crystal  space group  case  method  remark  result
tetragonal MnNi2  I41/amd  (001) surface, 5.4 Å thick  HSE06  doubtful  spin polarisation near the Fermi level -11.32 %
tetragonal CaPt5Y4  P4/mmm  (101) surface, 10.2 Å thick  r²SCAN  -  mean distance to the nearest neighbour 2.833 Å; distance between the film's outermost nuclei 9.032 Å; shortest distance between two atoms 2.753 Å
AlB2-type B2Ti  P6/mmm  Cl_B center, substitution level 1/16  LDA  -  density of states within about 0.4 eV of the Fermi level 0.356 states/eV per atom
hexagonal B6HfSc2  P6/mmm  (10-10) surface, 14.1 Å thick  r²SCAN+SOC  -  work function 3.7 eV
rhombohedral KS2Sc  R-3m  As_S center, substitution level 1/14  r²SCAN  -  net spin moment of the cell 1 μB; largest spin moment on one atom 0.410 μB
cubic Al2CTi6  Fm-3m  -  SevenNet-0 (machine-learned potential)  -  volume 16 Å³/atom
hexagonal Ca3In3PdSn2  P-62m  (10-10) surface, 13.1 Å thick  r²SCAN  -  calculated band gap 0.0 eV
BaRuRhP2  I-4m2  -  PET-MAD-S 1.6 (machine-learned potential)  -  volume 20 Å³/atom
hexagonal Ba3N3Ru  P63/m  V_Ru⁰ center, 28-atom cell, chemical potentials of the pure elements  HSE06  doubtful: it includes the strain energy of another functional's geometry  defect formation energy 3.0 eV
orthorhombic LaO2Te2Y  Aea2  -  PBEsol  -  energy of formation -2.4 eV/atom
tetragonal H5K3Pt  P4/mbm  Li_Pt center, substitution level 1/4  LDA  -  calculated widest gap near the Fermi level 1.833 eV; calculated gap between filled and empty levels 0.372 eV
Sb2AsS2  C2/m  -  HSE06+D3(BJ)  -  calculated widest gap near the Fermi level 0.610 eV; calculated gap between filled and empty levels 0.610 eV
CoGe2La  -  (001) film, film thickness ~8 Å  LDA  -  work function 4.2 eV
AlSiTa  -  (0001) film, about 11 Å thick, with indium in place of the outermost aluminum  r²SCAN  -  density of states within about 0.2 eV of the Fermi level 0.430 states/eV per atom
monoclinic AsN2S2Y6  C2/m  -  vdW-DF3-opt2  -  density of states within about 0.4 eV of the Fermi level 0.386 states/eV per atom
monoclinic MnS4Ti  C2/m  -  r²SCAN+rVV10  -  net moment 0.5 μB/atom